Simulation summary

formula & space group & measured & functional & remark & result \\
\hline
TlAgSe & Pnma & - & HSE & - & clamped-ion dielectric permittivity ε(∞) 12.1; real part of the refractive index 3.48; birefringence 0.226; electronic zero-frequency reflectivity R(0) 0.306; electronic contribution to the polarizability 14.0 Å³ per formula unit \\
Na$_{3}$ScF$_{6}$ & P2$_{1}$/c & refractive index 1.368 (β, at 589 nm, in the basal plane) & HSE & - & clamped-ion dielectric permittivity ε(∞) 1.92; real part of the refractive index 1.39; birefringence 0.007; electronic zero-frequency reflectivity R(0) 0.026; electronic contribution to the polarizability 7.23 Å³ per formula unit \\
CoMoO3(SeO3)·H2O & P-1 & - & HSE & - & clamped-ion dielectric permittivity ε(∞) 3.74; real part of the refractive index 1.93; birefringence 0.146; electronic zero-frequency reflectivity R(0) 0.101; electronic contribution to the polarizability 15.5 Å³ per formula unit \\
SrAl$_{4}$O$_{7}$ & Pmn2$_{1}$ & SrAl4O7 (C2/c): refractive index 1.614 (at 589 nm, least principal value) & r²SCAN & - & clamped-ion dielectric permittivity ε(∞) 2.67; ionic permittivity 8.58; real part of the refractive index 1.63; birefringence 0.010; electronic zero-frequency reflectivity R(0) 0.058; electronic contribution to the polarizability 13.6 Å³ per formula unit \\
WO$_{2}$F$_{2}$ & Cmcm & - & r2SCAN and r2SCAN+rVV10 & - & clamped-ion dielectric permittivity ε(∞) 3.68; ionic permittivity 4.94; real part of the refractive index 1.92; birefringence 0.399; electronic zero-frequency reflectivity R(0) 0.099; electronic contribution to the polarizability 7.01 Å³ per formula unit \\
NiW3(PO4)6 & P1 & - & HSE & - & clamped-ion dielectric permittivity ε(∞) 3.48; real part of the refractive index 1.86; birefringence 0.066; electronic zero-frequency reflectivity R(0) 0.091; electronic contribution to the polarizability 50.0 Å³ per formula unit \\
weberite-type Sm$_{3}$TaO$_{7}$ & C222$_{1}$ & - & HSE & - & clamped-ion dielectric permittivity ε(∞) 4.05; real part of the refractive index 2.01; birefringence 0.036; electronic zero-frequency reflectivity R(0) 0.113; electronic contribution to the polarizability 18.7 Å³ per formula unit \\
AgBSe$_{2}$ & I-42d & - & HSE & - & clamped-ion dielectric permittivity ε(∞) 7.47; real part of the refractive index 2.73; birefringence 0.125; electronic zero-frequency reflectivity R(0) 0.216; electronic contribution to the polarizability 12.5 Å³ per formula unit \\
BaGa2Ge2O8 & C2/c & - & r²SCAN & - & clamped-ion dielectric permittivity ε(∞) 2.89; ionic permittivity 5.34; real part of the refractive index 1.70; birefringence 0.020; electronic zero-frequency reflectivity R(0) 0.067; electronic contribution to the polarizability 19.0 Å³ per formula unit \\
Li2ZnSiO4 & Pmn21 & - & HSE & - & clamped-ion dielectric permittivity ε(∞) 2.77; real part of the refractive index 1.66; birefringence 0.061; electronic zero-frequency reflectivity R(0) 0.062; electronic contribution to the polarizability 7.13 Å³ per formula unit \\
Sr$_{3}$SnS$_{4}$ & I4/mmm & - & HSE & - & clamped-ion dielectric permittivity ε(∞) 7.05; real part of the refractive index 2.66; birefringence 0.448; electronic zero-frequency reflectivity R(0) 0.205; electronic contribution to the polarizability 33.9 Å³ per formula unit \\
AgNiCo$_{2}$F$_{8}$ & Cmmm & - & HSE & - & clamped-ion dielectric permittivity ε(∞) 3.20; real part of the refractive index 1.79; birefringence 0.116; electronic zero-frequency reflectivity R(0) 0.080; electronic contribution to the polarizability 14.8 Å³ per formula unit \\
CaY$_{2}$Te$_{4}$ & P2/m & - & HSE & - & clamped-ion dielectric permittivity ε(∞) 6.96; real part of the refractive index 2.64; birefringence 0.256; electronic zero-frequency reflectivity R(0) 0.203; electronic contribution to the polarizability 38.0 Å³ per formula unit \\
BaPbSi$_{2}$O$_{6}$ & Cmcm & - & HSE & - & clamped-ion dielectric permittivity ε(∞) 3.10; real part of the refractive index 1.76; birefringence 0.071; electronic zero-frequency reflectivity R(0) 0.076; electronic contribution to the polarizability 15.4 Å³ per formula unit \\
CaY$_{2}$Te$_{2}$Se$_{2}$ & P2/m & - & HSE & - & clamped-ion dielectric permittivity ε(∞) 6.28; real part of the refractive index 2.51; birefringence 0.198; electronic zero-frequency reflectivity R(0) 0.185; electronic contribution to the polarizability 33.3 Å³ per formula unit \\
Ba$_{3}$Al$_{10}$GeO$_{20}$ & C2/m & - & HSE & - & clamped-ion dielectric permittivity ε(∞) 2.94; real part of the refractive index 1.71; birefringence 0.028; electronic zero-frequency reflectivity R(0) 0.069; electronic contribution to the polarizability 39.2 Å³ per formula unit \\
HfZr$_{2}$S$_{6}$ & C2/m & - & HSE & - & clamped-ion dielectric permittivity ε(∞) 7.20; real part of the refractive index 2.68; birefringence 0.736; electronic zero-frequency reflectivity R(0) 0.209; electronic contribution to the polarizability 32.9 Å³ per formula unit \\
ScSnNbO6 & P42nm & - & r²SCAN & - & clamped-ion dielectric permittivity ε(∞) 4.82; ionic permittivity 22.3; real part of the refractive index 2.20; birefringence 0.129; electronic zero-frequency reflectivity R(0) 0.140; electronic contribution to the polarizability 14.4 Å³ per formula unit \\
ZrTeS$_{2}$ & P2$_{1}$/m & - & r2SCAN and r2SCAN+rVV10 & - & clamped-ion dielectric permittivity ε(∞) 14.1; ionic permittivity 9.95; real part of the refractive index 3.75; birefringence 2.093; electronic zero-frequency reflectivity R(0) 0.335; electronic contribution to the polarizability 18.1 Å³ per formula unit \\
Ba$_{2}$Sr$_{3}$CaMg$_{2}$Si$_{4}$O$_{16}$ & Pm & - & r²SCAN & has imaginary modes & clamped-ion dielectric permittivity ε(∞) 3.15; real part of the refractive index 1.78; birefringence 0.041; electronic zero-frequency reflectivity R(0) 0.078; electronic contribution to the polarizability 36.1 Å³ per formula unit; highest polar LO phonon frequency 1081 cm^-1 \\
tetragonal CsAuCl$_{3}$ perovskite & - & - & HSE & - & clamped-ion dielectric permittivity ε(∞) 6.91; real part of the refractive index 2.63; birefringence 1.136; electronic zero-frequency reflectivity R(0) 0.201; electronic contribution to the polarizability 23.0 Å³ per formula unit \\
In$_{5}$As$_{3}$Se$_{3}$ & Pmm2 & - & r2SCAN and r2SCAN+rVV10 & - & clamped-ion dielectric permittivity ε(∞) 9.13; ionic permittivity 4.06; real part of the refractive index 3.02; birefringence 0.087; electronic zero-frequency reflectivity R(0) 0.253; electronic contribution to the polarizability 55.7 Å³ per formula unit \\
Gd$_{3}$SbO$_{7}$ & Cmcm & - & HSE & - & clamped-ion dielectric permittivity ε(∞) 3.89; real part of the refractive index 1.97; birefringence 0.007; electronic zero-frequency reflectivity R(0) 0.107; electronic contribution to the polarizability 17.7 Å³ per formula unit \\
inverse spinel NiAl$_{2}$O$_{4}$ & Imma & NiAl2O4 (Fd-3m): refractive index 1.875 (at 589 nm) & HSE & - & clamped-ion dielectric permittivity ε(∞) 3.33; real part of the refractive index 1.82; birefringence 0.009; electronic zero-frequency reflectivity R(0) 0.085; electronic contribution to the polarizability 6.90 Å³ per formula unit \\